Calculations on an In atom (bonded to 6 O at 2.12 to 2.30 Å) in amorphous InGaZnO4 (melt-quench model no. 2, without defects) with r²SCAN (remark: such values missed their lab check, which had only other elements; a learned potential made the glass) yield a quadrupole coupling C_Q of ¹¹⁵In of 114 MHz and a field-gradient asymmetry η of 0.64.